Crystal & Symmetry & Case & Functional & Mean separation of the defect's boron atom from 4 neighbouring oxygen atoms [angstrom] & Total magnetic moment (spin contribution) [μB] \\
\hline
HfSiO4 & I41/amd & B on Si's site, charge -1, D2d symmetry & DFT (r2SCAN) & 1.510 & 0 \\